rhombohedral BaLuTe2 (R-3m, rhombohedral), on the lattice of BaLaTe2
functional: hybrid DFT (HSE06)
computed band gap: 0.00 eV